Computed values

Crystal  Space group  Case  Theory  Remark  Result
monoclinic Ni6Cu2SnPb11  Pm, No. 6  -  r2SCAN+rVV10  -  energy of formation 0.10 eV per atom
tetragonal Sc2Cu9Ga  P4/mmm, No. 123  -  BEEF-vdW  -  volume 14.3 Å³ per atom
trigonal Mg4Hg2STe5  P3m1, No. 156  -  DFT (r2SCAN)  -  density 6.247 g/cm³; mean distance to the nearest neighbour 2.908 Å; lattice constant a 4.173 Å; lattice constant c 20.59 Å; mean distance from the Hg site to its 6 nearest neighbours 3.005 Å
rhombohedral Bi2SbGaS6  R3m, No. 160  under 3 GPa pressure  r2SCAN+D4  -  hole mass (harmonic mean over directions) 0.406 m_e
YSeCl  Pmmn  -  MACE-MPA-0+D3(BJ) (machine-learned potential)  without LO-TO splitting  top optical phonon 257 cm⁻¹
tetragonal Cu5Zn2Ga  I4/mmm, No. 139  uniaxial strain ∥ [110]: +3.6%, transverse dimensions constant  v2-sregTM  -  density of states within about 0.2 eV of the Fermi level 0.291 states/eV per atom
HfNbCS  P-3m1  -  DFT (LDA)  -  density of states within about 0.4 eV of the Fermi level 0.335 states/eV per atom
Hf2VS6  R-3  -  vdW-DF2  -  spin polarisation near the Fermi level 96.53 %; largest spin moment on one atom 1.209 μB
tetragonal Sc2NiGa  P4/mmm, No. 123  -  MS-B86bl  -  density of states within about 0.2 eV of the Fermi level 0.576 states/eV per atom; mean Fermi velocity 4.082 10⁵ m/s
cubic Cs3RhH6  Fm-3m, No. 225  -  DFT (PBEsol)  -  energy of formation -0.36 eV per atom
orthorhombic Fe4S5  Cmcm, No. 63  -  hybrid DFT (HSE06)  doubtful: the result may owe much to the strain of another method's geometry  net moment 0.85 μB per atom
trigonal In2Ga2NSb3  P3m1, No. 156  -  DFT (r2SCAN)  -  energy of formation 0.18 eV per atom
trigonal ZrSn4S4Se6  P3m1, No. 156  -  rev-vdW-DF2  -  energy of formation -0.62 eV per atom
oxide argyrodite Li6PO5Br  -  -  MACE-MPA-0 (machine-learned potential)  -  longitudinal speed of sound in a polycrystal 6.486 km/s; transverse speed of sound in a polycrystal 3.598 km/s; elastic Debye temperature 529.3 K
orthorhombic MgSiN2  -  under 2 GPa pressure  hybrid DFT (HSE06)  -  onset of strong absorption (10 per μm) 6.845 eV; reflectance at 589 nm 10.44 %; refractive index at 589 nm 1.955; extinction coefficient at 589 nm 0.000; refractive index at 193 nm 2.486; extinction coefficient at 193 nm 0.057
monoclinic FeCo3Ni  P21/m, No. 11  lattice fixed to that of FeCo3Pt  DFT (PBEsol)  -  density of states within about 0.2 eV of the Fermi level 1.054 states/eV per atom; spin polarisation near the Fermi level -67.92 %; largest spin moment on one atom 2.738 μB
Zr5Se4  I4/m  +2% uniaxial strain along [110]  PET-MAD-S 1.6 (machine-learned potential)  -  volume 22.6 Å³ per atom
tetragonal LiIn3Sb2Te2  P-4m2, No. 115  -  DFT (r2SCAN)  -  hole mass (harmonic mean over directions) 0.165 m_e
monoclinic C32H16O6  P21/c, No. 14  -  HSE06+D3(BJ)  doubtful: the cell isn't fully relaxed; without LO-TO splitting  top optical phonon 3246 cm⁻¹
orthorhombic Cs2SeS2  Cmc21, No. 36  ε_[001] = -2%, uniaxial  DFT (r2SCAN)  -  volume 35.4 Å³ per atom
tetragonal Ni5In2Pb  I4/mmm, No. 139  -  DFT (r2SCAN)  -  energy of formation 0.10 eV per atom
MAX-phase Mo2GaC  -  ε_[0001] = -2.4%, uniaxial  LDA+SOC  -  density of states within about 0.2 eV of the Fermi level 0.581 states/eV per atom
Sn  Cmcm  -  DFT (r2SCAN)  doubtful: it relaxed to a cell whose proportions differ from the given one's by over 8%  density of states within about 0.4 eV of the Fermi level 0.521 states/eV per atom
monoclinic CaNaAuGeS4  C2, No. 5  (010) in-plane biaxial strain of -3%  hybrid DFT (HSE06)  -  longest distance from Ca to its first shell of neighbours 3.661 Å; strain normal to the (010) plane 2.288 %